First-principles data

- α-cristobalite SiO2(101) with 4.9 single silanols per nm², etch step (*O)3SiF + HF(g) → (*O)2SiF2 + *OH (HF breaking the Si-O back bond), 1.63 nm² cell: ωB97M-V//r2SCAN+rVV10 with a CCSD(T) cluster correction (remark: not checked against measurements) adsorption energy before reaction (negative if bound) -0.60 eV, ΔE_rxn (separated reactants → product) 0.17 eV
- bare Si(001)-2×1 surface, reaction GeH3CH3(g) → GeH2CH3* + H* (dissociative adsorption) at the two atoms of one dimer (bare Si and bare Si), lateral cell area of 2.36 nm²: rev-vdW-DF2//r2SCAN+rVV10 (remark: not checked against measurements) adsorption energy before reaction (negative if bound) -0.57 eV, reaction energy ΔE, separated reactants → product -2.26 eV
- otherwise H-saturated Si(001)(2×1), reaction C2H4(g) → C2H4* (addition to dangling bonds; one C atom bonds to each site) at the two atoms of one dimer (bare Ge and bare Ge), lateral cell area of 2.36 nm²: rev-vdW-DF2//r2SCAN+rVV10 (remark: not checked against measurements) adsorption energy before reaction (negative if bound) -0.61 eV, reaction energy ΔE, separated reactants → product -1.27 eV